Crystal & Case & Method & Remark & Result \\
\hline
amorphous Si3N4 surface with 4.3 NH2 nm⁻² and 4.3 NH nm⁻² & reaction Mo(C6H6)2 → Mo(C6H6)* + C6H6 at a full inhibitor layer of acetylacetone (enol) (bound by Hacac + NH2* → C5H7O2* + NH3; 3.4 per nm²), less one molecule per cell,, 1.16 nm² supercell, gas pressure 10 Pa & transition-state theory on HSE06-D3(BJ)//r2SCAN+rVV10 & not checked against measurements; a structure isn't fully relaxed; an unconfirmed saddle; an upper limit; assumes that the by-product leaves freely; its edge-sharing tetrahedra may be unusually reactive; one patch of a glass that a learned potential made; the final products' energy is unknown; the slab has a lower form; with estimated vibrations & log10(r_net / s⁻¹) per site at 150 °C, competing reactions neglected -26.6; log10(r_net / s⁻¹) per site at 250 °C, competing reactions neglected -21.6; log10(r_net / s⁻¹) per site at 350 °C, competing reactions neglected -18.1 \\
amorphous SiO2 with 4.1 OH per nm² & reaction O-[C4H12NSi]* + Mo(NtBu)2(NMe2)2 → O-Mo(NtBu)2(NMe2)* + [C4H12NSi]NMe2 (Mo(NtBu)2(NMe2)2 = bis(tert-butylimido)bis(dimethylamido)molybdenum) at a full inhibitor layer of bis(dimethylamino)dimethylsilane (bound by SiMe2(NMe2)2 + H* → SiC4H12N* + C2H7N; 2.1 per nm²), 1.45 nm² cell, gas at 10 Pa & transition-state theory on rev-vdW-DF2//r2SCAN+rVV10 & not checked against measurements; from a constrained structure, not a true saddle; one patch of a glass that a learned potential made; the slab has a lower form; with estimated vibrations & log10(r_net / s⁻¹) per site at 150 °C, competing reactions neglected -27.1; log10(r_net / s⁻¹) per site at 250 °C, competing reactions neglected -23.5; log10(r_net / s⁻¹) per site at 350 °C, competing reactions neglected -21.0 \\
clean tungsten (110) surface & reaction Hf(NO3)4 → HfN4O12* (with its ring open) at a full inhibitor layer of acetylacetone (enol) (bound by Hacac → C5H7O2* + ½ H2; 2.7 per nm²), 1.48 nm² supercell, gas pressure 10 Pa & transition-state theory on optB88-vdW//r2SCAN+rVV10 & not checked against measurements; an upper limit; other bonds change too; with estimated vibrations & log10(r_net / s⁻¹) per site at 150 °C, competing reactions neglected 4.1; log10(r_net / s⁻¹) per site at 250 °C, competing reactions neglected 4.0; log10(r_net / s⁻¹) per site at 350 °C, competing reactions neglected 4.0 \\
clean ruthenium (0001) surface & reaction HfCp(OMe)3 → Hf(C5H5)(OMe)2* + OMe* (HfCp(OMe)3 = (cyclopentadienyl)trimethoxohafnium) at a full inhibitor layer of bis(dimethylamino)dimethylsilane (bound by SiMe2(NMe2)2 → SiC6H17N2* + ½ H2; 1.9 per nm²), 1.57 nm² supercell, gas pressure 10 Pa & transition-state theory on r2SCAN+rVV10 & not checked against measurements; the inhibitors move aside, over an unknown barrier; the product can fall back, so it assumes a further step that takes 1 s; with estimated vibrations & log10(r_net / s⁻¹) per site at 150 °C, competing reactions neglected -30.4; log10(r_net / s⁻¹) per site at 250 °C, competing reactions neglected -28.3; log10(r_net / s⁻¹) per site at 350 °C, competing reactions neglected -26.9 \\
TiN (100), bare & reaction RuO4 → RuO3* + O* at a full inhibitor layer of isopropanol (bound by iPrOH → C3H7O* + ½ H2; 5.0 per nm²), 1.78 nm² supercell, gas pressure 10 Pa & transition-state theory on r2SCAN+rVV10 & not checked against measurements; from a constrained structure, not a true saddle; its electronic state is in doubt; other bonds change too; the product can fall back, so it assumes a further step that takes 1 s; with estimated vibrations & log10(r_net / s⁻¹) per site at 150 °C, competing reactions neglected -7.5; log10(r_net / s⁻¹) per site at 250 °C, competing reactions neglected -5.9; log10(r_net / s⁻¹) per site at 350 °C, competing reactions neglected -4.8 \\
clean molybdenum (110) surface & reaction MoOCl4 → MoCl4* + O* at a full inhibitor layer of 3-hexyne (bound by hexyne → C6H9* + ½ H2; 3.3 per nm²), 1.54 nm² supercell, gas pressure 10 Pa & transition-state theory on optB88-vdW//r2SCAN+rVV10 & not checked against measurements; from a constrained structure, not a true saddle; the adsorbed precursor is ionized, so this holds only at about one per cell; the product can fall back, so it assumes a further step that takes 1 s; with estimated vibrations & log10(r_net / s⁻¹) per site at 250 °C, competing reactions neglected -0.1; log10(r_net / s⁻¹) per site at 400 °C, competing reactions neglected -0.6; log10(r_net / s⁻¹) per site at 550 °C, competing reactions neglected -2.7 \\
amorphous Ta2O5 surface bearing 4.7 OH groups per nm² & reaction O-H* + Ru(EtCp)2 → O-Ru(EtCp)* + EtCpH (Ru(EtCp)2 = bis(ethylcyclopentadienyl)ruthenium) at a full inhibitor layer of acetylacetone (enol) (bound by Hacac + OH* → C5H7O2* + H2O; 3.1 per nm²), 1.27 nm² supercell, gas pressure 10 Pa & transition-state theory on r2SCAN+rVV10 & not checked against measurements; crowded by its periodic images; no saddle was found; one patch of a glass that a learned potential made; the products lie above the transition state; the slab has a lower form; with estimated vibrations & log10(r_net / s⁻¹) per site at 150 °C, competing reactions neglected -15.1; log10(r_net / s⁻¹) per site at 250 °C, competing reactions neglected -12.6; log10(r_net / s⁻¹) per site at 350 °C, competing reactions neglected -10.8 \\
clean copper (111) surface & reaction CoCp2 → C10H9Co* + H* (by C-H scission; CoCp2 = bis(cyclopentadienyl)cobalt) at a full inhibitor layer of acetic acid (bound by AcOH → C2H3O2* + ½ H2; 6.7 per nm²), less one molecule per cell,, 1.48 nm² supercell, gas pressure 10 Pa & transition-state theory on r2SCAN+rVV10 & not checked against measurements; assumes that the H is carried off; the inhibitors move aside, over an unknown barrier; with estimated vibrations & log10(r_net / s⁻¹) per site at 150 °C, competing reactions neglected -13.9; log10(r_net / s⁻¹) per site at 250 °C, competing reactions neglected -11.5; log10(r_net / s⁻¹) per site at 350 °C, competing reactions neglected -9.8 \\